Simulation summary

Crystal; Space group; System; Theory; one-dimensional root-mean-square displacement of germanium at 298 K from dispersion-corrected r2SCAN [Å]
chalcopyrite ZGP; I-42d; element: Ge; r²SCAN+rVV10, harmonic; 0.078
ZnGa2GeN4; Pmn21; element: Ge; r²SCAN+rVV10, harmonic; 0.053
Al2ZnGeN4; I-42m; element: Ge; r²SCAN+rVV10, harmonic; 0.053
Ba2Ge2Se5; Pnma; -; r²SCAN+rVV10, harmonic; 0.121